DFT-PBEsol run on CaFePN in P4/nmm, tetragonal, (100) facet, 5.4 Å film finished: mean nearest-neighbour distance = 1.911 Å, film thickness (nucleus to nucleus) = 3.801 Å, minimum interatomic distance = 1.604 Å
DFT (r2SCAN) run on ScZrIrAg in F-43m, (110) surface, 7.0 Å film finished: mean nearest-neighbour distance = 2.780 Å, film thickness (nucleus to nucleus) = 4.908 Å, minimum interatomic distance = 2.616 Å